Computed values

At the transition-state theory on optB88-vdW//r2SCAN+rVV10 (no better than guessing on published processes) level, the initial uptake of bis(tert-butylimido)bis(dimethylamido)molybdenum after the inhibitor acetic acid (100 Pa; a layer with a one-molecule gap in each cell wherever it stays) on bare Mo(110) as against amorphous SiO2 with 4.1 × 10¹⁴ OH/cm² (precursor at 10 Pa) (remark: r2SCAN+rVV10 missed its lab check on sticking probabilities; first steps on ideal surfaces, not a film's selectivity; one patch of a glass that a learned potential made; the limits are for a further step that takes 1 s or no time; the slab has a lower form; this approach missed its lab check on selectivity; uptake on SiO2 is rough) shows a lower limit of log10 of the uptake rate on Mo(110) over that on SiO2 (150 °C) of -15.3 and a upper limit of log10 of the uptake rate on Mo(110) over that on SiO2 (150 °C) of 0.0.